Within r2SCAN+rVV10, hexagonal MnSb(10-11) on top of tetragonal Nd2O2Te(101) (remark: this method failed a lab check: work of separation) is found to have a work of separation of 1.73 J/m^2.

Au(001) on YAlO3(001) (orthorhombic perovskite structure) was studied in r2SCAN+rVV10 (remark: this method failed a lab check: a work of adhesion's change between two substrates), where its work of separation equals 1.02 J/m^2, its Wad (capped at 2γ_metal) equals 1.02 J/m^2 and its Young's contact angle equals 105 degrees.

Within r2SCAN+rVV10, monoclinic Ta2O5(100) on top of cubic MgAl2O4(111) is found to have a work of separation of 2.11 J/m^2, a closest atomic contact across the interface of 1.85 Å and a dipole-induced potential shift at the interface of 2.40 eV.

Within r2SCAN+rVV10, a CuZn(110) coating on LaAlO3(10−14) (remark: this method failed a lab check: a work of adhesion's change between two substrates) is found to have a work of separation of 0.87 J/m^2, a Wad (capped at 2γ_metal) of 0.87 J/m^2 and a Young's contact angle of 118 degrees.